First-principles data

With r²SCAN molecular dynamics, we obtain for the recoil ejection of Cl from the surface of rearranged form of bare β-Ga2O3(010), then modified (O replaced by 2 Cl: 2.9 per nm²) (kick along the outward normal to the Cl atom, which has 1 Cl-Ga bond to the surface and is outermost, 1.37 nm² cell at 0 K, one trajectory after a recoil of 5.041 eV) a displacement of Cl along the outward surface normal after 10.12 fs of 0.51 angstrom, a displacement of Cl along the outward surface normal after 22.29 fs of 1.04 angstrom, a displacement of Cl along the outward surface normal after 37.25 fs of 1.55 angstrom, a displacement of Cl along the outward surface normal after 55.08 fs of 2.01 angstrom, a displacement of Cl along the outward surface normal after 82.08 fs of 2.51 angstrom and a displacement of Cl along the outward surface normal after 118.08 fs of 3.02 angstrom.
With r²SCAN molecular dynamics, we obtain for the recoil ejection of Cl from the surface of siloxane-bridged (0001) face of α-quartz SiO₂, starting bare, with an added HCl loading of 0.7 per nm² (outward normal impulse on an outermost chlorine atom bound to 1 surface silicon atom, recoil energy 6.191 eV, one trajectory in a 1.44 nm² simulation cell at 0 K) a displacement of Cl along the outward surface normal after 10.3 fs of 0.57 angstrom, a displacement of Cl along the outward surface normal after 20.8 fs of 1.05 angstrom, a displacement of Cl along the outward surface normal after 34.3 fs of 1.53 angstrom, a displacement of Cl along the outward surface normal after 52.3 fs of 2.01 angstrom, a displacement of Cl along the outward surface normal after 76.3 fs of 2.52 angstrom and a displacement of Cl along the outward surface normal after 104.8 fs of 3.01 angstrom.
With r²SCAN molecular dynamics, we obtain for the recoil ejection of Cl from the surface of molybdenum (100) (clean starting surface, added chlorine coverage 2.5 nm⁻²) (4.989 eV primary knock-on atom Cl in the topmost position, 2 Cl–Mo bonds to the slab, directed along the normal toward vacuum, 0.79 nm² cell, 0 K, one simulation) (remark: the fragment may still share charge with the slab where its flight was stopped) a displacement of Cl along the outward surface normal after 10.13 fs of 0.51 angstrom, a displacement of Cl along the outward surface normal after 22.11 fs of 1.05 angstrom, a displacement of Cl along the outward surface normal after 36.32 fs of 1.58 angstrom, a displacement of Cl along the outward surface normal after 50.33 fs of 2.02 angstrom and a displacement of Cl along the outward surface normal after 70.07 fs of 2.55 angstrom.
With r²SCAN molecular dynamics, we obtain for the recoil ejection of Cl from the surface of initially bare cubic TaN(100), then modified (added Cl: 10.4 per nm²) (kick along the outward normal to the Cl atom, which has 1 Cl-Ta bond to the surface and is outermost, 0.77 nm² cell at 0 K, one trajectory after a recoil of 5.141 eV) a displacement of Cl along the outward surface normal after 9.92 fs of 0.52 angstrom, a displacement of Cl along the outward surface normal after 21.26 fs of 1.05 angstrom, a displacement of Cl along the outward surface normal after 34.33 fs of 1.57 angstrom, a displacement of Cl along the outward surface normal after 49.64 fs of 2.06 angstrom, a displacement of Cl along the outward surface normal after 66.46 fs of 2.52 angstrom and a displacement of Cl along the outward surface normal after 88.92 fs of 3.02 angstrom.